| crystal | space group | system | theory | energy of formation [eV per atom] | measured |
|---|---|---|---|---|---|
| Ba24In15AsP32 | P1 | - | HSEsol | -0.94 | - |
| quadruple perovskite Ti4Cu3SrO12 | - | - | r2SCAN+U | -2.58 | - |
| monoclinic LaSrO | C2/m | - | r2SCAN+rVV10 | -2.03 | - |
| monoclinic AlInCd4Mg12Tl2Se18 | Pm | - | SCAN | -1.12 | - |
| BiScO4 | P2/c | - | HSE06+D3 | -2.06 | - |
| MgZn2BeTe4 | I-4 | - | r2SCAN+rVV10 | -0.61 | - |
| trigonal GeTa2V7S18 | P-3m1 | - | DFT (r2SCAN) | -1.03 | - |
| rhombohedral B9C2N9 | R3m | - | r2SCAN+rVV10 | -1.21 | - |
| tetragonal ZnCu2Pt | P4/mmm | - | DFT (r2SCAN) | -0.33 | - |
| trigonal CuCo2Te | P-3m1 | - | DFT (r2SCAN) | 0.05 | - |
| rhombohedral Zr2Pa3N5 | R-3m | - | DFT (r2SCAN) | -1.82 | - |
| hexagonal PtV2C | P6_3/mmc | NM calculation | DFT (r2SCAN) | -0.64 | - |
| Ni7Pt4Te | Immm | - | DFT (r2SCAN) | -0.08 | - |
| rhombohedral Ni4Nb3P4S4 | R3m | - | DFT (r2SCAN) | -0.77 | - |
| tetragonal Zn2Cd2MgSe5 | I-4m2 | - | r2SCAN+rVV10 | -0.90 | - |
| Hg2Sb2O7 | Fd-3m | - | DFT (r2SCAN) | -1.18 | - |
| orthorhombic Cu9O2 | Immm | - | DFT (r2SCAN) | -0.16 | - |
| orthorhombic MoN | Pnma | - | DFT (r2SCAN) | -0.52 | MoN (phase not stated): formation enthalpy = -70 kJ/mol, or -0.363 eV/atom |
| Ti2Ta2Mo3Si2N10 | R3m | - | DFT (r2SCAN) | -1.11 | - |
| triclinic TiGa7Mg15CuAg8S32 | P1 | - | r2SCANh | -1.16 | - |
| orthorhombic Cd3HgO2F4 | Ibca | - | r2SCAN+rVV10 | -1.83 | - |
| triclinic Hf7AuO16 | P1 | NM calculation | DFT (r2SCAN) | -3.25 | - |
| kieserite-type MgSeO4·H2O | C2/c | - | DFT (PBEsol) | -1.39 | MgSeO4(H2O)1 (phase not stated): formation enthalpy = -1294.4 kJ/mol (298 K) |
| cubic NaSiO4H3 | P2_13 | - | r2SCAN+rVV10 | -1.87 | - |
| rhombohedral ordered Zr0.5Ti0.5N | R-3m | - | DFT (r2SCAN) | -1.76 | - |
| tetragonal ordered Ta0.75Nb0.25Re | I4/mmm | - | DFT (r2SCAN) | -0.47 | - |
| tetragonal Ir5MnZr2B2 | P4/mbm | - | DFT (r2SCAN) | -0.80 | - |
| LiYS2 | C2/m | - | r2SCAN+rVV10 | -2.09 | - |
| rhombohedral Ta2Te3 | R-3m | - | DFT (r2SCAN) | -0.17 | - |
| orthorhombic HfNd2BO2N3 | Pnma | - | DFT (r2SCAN) | -2.17 | - |
| orthorhombic Pb4GaInCu2 | Ima2 | - | DFT (r2SCAN) | 0.06 | - |
| tetragonal PtS | P4_2/mmc | - | r2SCAN+rVV10 | -0.53 | formation enthalpy = -82.5 kJ/mol (298 K) |